DFT results

| crystal | method | remark | intrinsic activation energy of the surface step, from the adsorbed reactant [eV] | TS energy vs. gas-phase reactant [eV] |
|---|---|---|---|---|
| loss of fluorine from Al(N(CH3)2)2F* to form Al(N(CH3)2)2* and F* on aluminum-terminated Ni2Al3(10-11) | optB88-vdW//rev-vdW-DF2 | the same calculation in rev-vdW-DF2 missed its lab check | 1.23 | -2.21 |